Computed values

Formula; Space group; Method; Volume per atom [Å³ per atom]
Be3 Ca2 F1 N3; Cmce; HSE06; 11.0